With r²SCAN on r²SCAN+rVV10 geometries, we obtain for a C atom (in C2H5; bonded to 2 H and C, and to Ti of the surface; one of 2 alike) of the adsorbed product of the step ZnEt* → Zn* + Et* (earlier: ZnEt2 dissociates at its bond to Et) on clean (100) surface of TiN (coverage 0.86 per nm²) (remark: the product may have lower forms) a Bader charge of C (ground state) of -0.33 e, a Bader charge of C (with the core hole, counting its charge) of -1.13 e, an adsorbate's gain of Bader electrons with the core hole (which overstates the charge transfer) of 0.54 and a range of the initial-state C 1s shifts over the like atoms (highest less lowest) of 0.13 eV.
With HSE06 on r²SCAN geometries, we obtain for an H atom (neighbours Zn at 1.68 Å (which has 4 O), In at 2.02 Å (4 O); nearest O at 2.69 and 2.78 Å) at an O vacancy holding one H (charge 0; as H on metal; the missing O was bonded to 1 In, 1 Ga and 1 Zn; nearest metals Ga at 1.8 Å, Zn at 2.2 Å, In at 2.5 Å, Zn at 3.2 Å and Ga at 3.2 Å) in non-crystalline In–Ga–Zn oxide with [In]:[Ga]:[Zn] = 1:2:1 (remark: not checked against measurements; a learned potential made the glass; this form is never the stable one in HSE06) an isotropic ¹H hyperfine coupling of 35.6 MHz, a principal ¹H hyperfine value (smallest in size) of 30.3 MHz, a principal ¹H hyperfine value (middle in size) of 30.9 MHz and a principal ¹H hyperfine value (largest in size) of 45.5 MHz.
With r²SCAN+rVV10, we obtain for a surface Ru atom (bonded to 9 Ru, and to I of the adsorbate; level with the adsorbate-free surface's top heavy atom; one of 8 alike) beside intact adsorbed TiI4 on bare Ru(0001) slab (coverage 0.99 per nm²) (remark: partly dissociated, with a bond stretched by over 18%; at best metastable, as a reacted form is lower) a shortest bond length Ru-Ru of 2.57 Å, a longest bond length Ru-Ru of 2.75 Å and a bond length Ru-I (to the adsorbate) of 2.80 Å.
With r²SCAN on HSE06 geometries, we obtain for a Ga-on-P antisite in cubic GaP (charge +1, spin 3/2, about Td symmetry, nucleus: Ga with 4 P at 2.35 to 2.37 Å, 5.97 Å from the atom with the most spin, mean of 12 alike) (remark: the ground state is unsure; the isotropic part lacks core polarization; in a test radical the isotropic part was over 25% off the all-electron value) an isotropic ⁶⁹Ga hyperfine coupling a of 11.8 MHz and an axial ⁶⁹Ga hyperfine coupling b (A∥ = a + 2b) of 2.09 MHz.
With r2SCAN meta-GGA, we obtain for vacancy-mediated Ga diffusion in hexagonal TaN [P-62m] (on Ta's site, paired with a vacancy of Ta) (remark: not checked against measurements; activation energies built on it missed their lab check) a migration barrier (within the (001) plane) of 4.44 eV, a upper bound on the migration barrier (in all three dimensions) of 5.42 eV and a top of the highest hop in which the guest moves (above the lowest guest-vacancy pair) of 3.96 eV.
Calculations on the band of the bend of OH bonded to two Hf (the 4th highest in wavenumber of 4 such; one mode per cell) at the reacting site after the step O-H* + SiH3(NSi2H6) → O-SiH3* + disilazane on hydroxylated monoclinic HfO2(-111) with terminal and bridging OH densities of 2.3 and 2.3 nm⁻² respectively (1.3 nm² cell) with rev-vdW-DF2 (remark: such values missed their lab check in r2SCAN+rVV10; the product may have lower forms) yield a harmonic wavenumber of 674 cm-1.
Calculations on the band of the Si-O stretch of OH bonded to Hf and Si (one mode per cell) at the reacting site after the step O-HfBr3* + H2O → O-HfBr2(OH)* + HBr (earlier: HfBr4 binds at O-H and loses Br as HBr) on alpha-cristobalite SiO2 (101) surface carrying 4.9 × 10¹⁴ single silanols/cm² (1.6 nm² cell) with r²SCAN+rVV10 (remark: such values missed their lab check in r2SCAN+rVV10; the product may have lower forms) yield a harmonic wavenumber of 872 cm-1 and a harmonic wavenumber with D in place of H of 871 cm-1.
With r²SCAN + one-dimensional multiphonon theory with HSE06 coupling, we obtain for a H interstitial defect next to a Mg dopant on an Al site in sapphire (Al2O3) (net spin 0 μB at charge 0 and 1 μB at charge -1, in a metastable form at charge 0) (remark: one charge is never the lowest (negative U); one vibration describes it poorly; from an extrapolated curve; such values missed their lab check badly, and real capture can be far faster) a direct multiphonon capture cross-section at 300 K (electron capture at charge 0) of 5.3e-21 cm².
With r²SCAN-D4/SMD//B3LYP-D4, we obtain for HF-mediated scission, with H3O⁺ present, of the Ge-Ge σ bond in GeH(GeH3)(OH)-GeH3 in water (cluster model of germanium) (3 further explicit waters, etchant at 1 mol/L, its parts already together, an alternative to the lowest path found, direct path with no adduct) (remark: this method missed its lab check; the vibrations don't confirm a saddle; ωB97M-V's barriers for Ge and SiGe are far above those from measured etch rates) a Gibbs energy barrier at 25 °C (largest rise from the reactants or any minimum reached first) of 153.3 kJ/mol.
With r²SCAN on r²SCAN+rVV10 geometries, we obtain for the reaction Si-O + H2S → Si-SH + H-O of one molecule with one Si-O bond in amorphous organosilicate dielectric (SiCOH) with a CH2 bridge fraction of 0.25 (model composition Si32C16O48H32) (at one 1.64 Å bond picked for a low transition state, with the attacked Si bonded to 3 O and 1 C, and the leaving O to 2 Si at an angle of 135° to the bond) (remark: not checked against measurements; the glass is a bond-switching model) an energy of the molecule beside the bond before it reacts (relative to the free gas and the empty glass) of 0.14 eV.
With ωB97M-V/SMD//B3LYP-D4, we obtain for the fourth transition state in the aqueous cleavage of the Si-Si bond of SiH2(NH2)-SiH3 (a cluster model of silicon-rich nitride) by HF2⁻ (3 further explicit waters, etchant at 1 mol/L, associative path; at this point: H transfer) an intrinsic atomic orbital charge on the central Si of 1.43 e and an intrinsic atomic orbital charge on the leaving Si of 0.03 e.
Calculations on Ag on Ga's site in beta-Ga2O3 [C2/m] (charge 0, spin 1, on the Ga site with 6 O at a mean 2.00 Å, about Cs symmetry, nucleus: Ag with 6 O at 2.08 to 2.18 Å, part of the defect and with the most spin) with DD-PBE0 on HSE06 geometries yield a net spin on the atom (in its Voronoi cell) of 0.863 electrons.